Simulation summary

Formula; Symmetry; System; Method; Remark; Result
tetragonal SrMnIrP2; I-4m2, no. 119; -; mBEEF; -; density of states within about 0.2 eV of the Fermi level 0.517 states/eV per atom
tetragonal YCo4Sn6(1 0 0) surface; I-42m, no. 121; 9.9 Å thick film; DFT-PBEsol; -; "density of states within about 0.2 eV of the Fermi level 0.733 states/eV per atom; spin polarisation near the Fermi level -21.67 %; largest spin moment on one atom 0.923 μB"
rhombohedral Ta2Co3Au2; R-3m, no. 166; -; HISS; doubtful: a missing or small moment may come from starting with too little spin, or none; density of states within about 0.2 eV of the Fermi level 0.371 states/eV per atom
monoclinic CoPdNi; C2/m, no. 12; -; DFT-HSE06; -; "density of states within about 0.2 eV of the Fermi level 0.310 states/eV per atom; spin polarisation near the Fermi level -34.38 %; largest spin moment on one atom 2.245 μB"
MoMn2Ga; P4/mmm; -; WC; doubtful; "density of states within about 0.2 eV of the Fermi level 1.209 states/eV per atom; mean Fermi velocity 1.989 10⁵ m/s; spin polarisation near the Fermi level 23.32 %; largest spin moment on one atom 2.315 μB"
orthorhombic MoNiSi(1 0 0) surface; Pnma, no. 62; 6.0 Å thick film; SOGGA; -; density of states within about 0.2 eV of the Fermi level 0.608 states/eV per atom
tetragonal Ta5VMo4(1 1 0) surface; P4/mmm, no. 123; 6.8 Å thick film; DFT-PBEsol; -; density of states within about 0.2 eV of the Fermi level 1.100 states/eV per atom
MnPtCuAl; -; (110) film, thickness ~11 Å, In replacing the outermost Al atoms; DFT-HSE06; -; "density of states within about 0.2 eV of the Fermi level 0.322 states/eV per atom; spin polarisation near the Fermi level -15.39 %; largest spin moment on one atom 4.353 μB"
Mg2LaPt; Cmcm; (010) surface, 5.2 Å film; DFT-r2SCAN; doubtful; density of states within about 0.2 eV of the Fermi level 0.687 states/eV per atom
hexagonal Ba4Rh2AuZn(11-20) surface; P-6m2, no. 187; 9.0 Å thick film; DFT-PBEsol; -; density of states within about 0.2 eV of the Fermi level 0.658 states/eV per atom
Fe2Pd8Au; C2/m; (001) surface, 11.8 Å film; DFT-r2SCAN; -; "density of states within about 0.2 eV of the Fermi level 0.592 states/eV per atom; spin polarisation near the Fermi level -52.57 %; largest spin moment on one atom 3.625 μB"
rhombohedral Gd2CCl; R-3m, no. 166; -; DFT-r2SCAN; -; "density of states within about 0.2 eV of the Fermi level 0.256 states/eV per atom; mean Fermi velocity 5.095 10⁵ m/s; spin polarisation near the Fermi level -11.62 %; largest spin moment on one atom 7.093 μB"
BaIn4Sb2; C2/m; (010) surface, 12.7 Å film; DFT-HSE06; -; density of states within about 0.2 eV of the Fermi level 0.302 states/eV per atom
RuPt2; I4/mmm; -; WC; -; "density of states within about 0.2 eV of the Fermi level 1.441 states/eV per atom; mean Fermi velocity 3.915 10⁵ m/s"
monoclinic CaNi2In2(1 1 0) surface; C2/m, no. 12; 11.1 Å thick film; DFT-r2SCAN; -; density of states within about 0.2 eV of the Fermi level 0.647 states/eV per atom
rhombohedral Po; -; -; TASK; -; "density of states within about 0.2 eV of the Fermi level 0.510 states/eV per atom; mean Fermi velocity 17.90 10⁵ m/s"